HfZrSnSe6 (R-3) / rev-vdW-DF2 / volume: 25.7 Å³/atom